Simulation summary

r²SCAN+rVV10 gives KGaBiH (space group #156) an energy spacing of the two uppermost valence bands of 0.00 eV.
DFT-r2SCAN predicts that BiCuSF$_2$ (space group #63) has an energy spacing of the two uppermost valence bands of 0.14 eV.